Calculated properties

ωB97M-V//r2SCAN+rVV10 gives the reaction Hf(CH3)3* + Cl* → Hf vacancy + HfCl(CH3)3(g) at a top Hf atom (originally bonded to 4 O and 3 Cl) on Cl-terminated m-HfO<sub>2</sub>(-111) (9.2 Cl nm⁻²) (1.31 nm² surface cell) (remark: not checked against measurements; includes the strain of a crowded layer; may include a rearrangement of the surface) an energy required for desorption of the etch product of 1.77 eV.
rev-vdW-DF2//r2SCAN+rVV10 gives the reaction ZrBr* + 3 F* → Zr vacancy + ZrF3Br(g) at a top Zr atom (originally bonded to 6 F) on β-ZrF<sub>4</sub> (-111) surface (1.80 nm² surface cell) (remark: not checked against measurements) an energy required for desorption of the etch product of 1.96 eV.
r2SCAN+rVV10 gives the reaction Al(Me2amd)2* + F* → Al vacancy + AlF(Me2amd)2(g) (Me2amd = N,N'-dimethylacetamidinate) at a top Al atom (originally bonded to 5 F) on (11-20)-oriented α-AlF<sub>3</sub> (1.39 nm² surface cell) (remark: not checked against measurements) an energy required for desorption of the etch product of 5.80 eV.
r2SCAN+rVV10 gives the reaction Al(acnac)3* + 3 H* (on O) → Al vacancy holding 3 H + Al(acnac)3(g) (acnac = 4-iminopent-2-en-2-olate) at a top Al atom (originally bonded to 3 O) on bare α-Al2O3(0001) (1.37 nm² cell) (remark: not checked against measurements; a state may be metastable; crowded by its periodic images) an energy required for desorption of the etch product of 4.99 eV.